C on Si's site with added H near the interface of nitrided SiO2 on the polar faces of 4H-SiC, 5.8 Å into the 4H-SiC from interface 1, the Si face, (0001), of 4H-SiC against nitrided SiO2 by HSE06 (remark: one site in one model; this method missed its lab check) → transition level above valence band of 4H-SiC (+1/0) 1.46 eV, transition level above valence band of 4H-SiC (0/-1) 2.68 eV